Calculated properties

thermal-mode ALD Co on Co(0001) (precursor: CoH(PF3)4, co-reactant: CH3CH2OH), doses: 10 Pa for 2 s then 100 Pa for 10 s, with 5 s purges by a mean-field microkinetic model on r2SCAN+rVV10//rev-vdW-DF2 (worse than guessing on published processes) (remark: this model missed its lab check; saturation is unsure, as dense layers rebuild the surface; unlimited, CVD-like growth from an endless supply of gas, with solid C favoured) -> net Co growth per cycle (400 °C) 1.1 atoms/nm²
thermal ALD of CoSi2 on Co/Si-terminated CoSi2(110) from Co(iPr-amd)2, then Si2H6, doses: 10 Pa for 2 s then 100 Pa for 10 s, with 5 s purges, iPr-amd: N,N'-diisopropylacetamidinate by a mean-field microkinetic model on r2SCAN+rVV10//rev-vdW-DF2 (worse than guessing on published processes) (remark: this model missed its lab check; the precursor already loosens a ligand as it lands; the model has no sink for the precursor's carbon, so any that stays limits growth; the precursor may be bound too weakly, as this method favours another spin; no growth of CoSi2, with solid C favoured; that may be false, as this functional puts deposition too far uphill) -> net Co growth per cycle (100 °C) 0.00 atoms/nm², net Si growth per cycle (100 °C) 0.00 atoms/nm²